Simulation summary

According to DFT (LDA), NiPdGe2 (space group Pmn21) (remark: doubtful: it includes the strain energy of another functional's geometry) has an E_mix (ref. NiGe and PdGe, both Pnma) of 51.53 meV/atom.